Simulation summary

formula, space group, functional, ⟨V_Bader⟩(Na) [Å3], ⟨V_Bader⟩(Pu) [Å3], ⟨V_Bader⟩(W) [Å3], ⟨V_Bader⟩(O) [Å3]
NaPuW2O8, No. 82, r²SCAN+U, 8.3, 17.4, 10.0, 14.3